According to BEEF-vdW, Hg2Zn4SeTe5 (P3m1) has a volume of 31.7 Å^3/atom.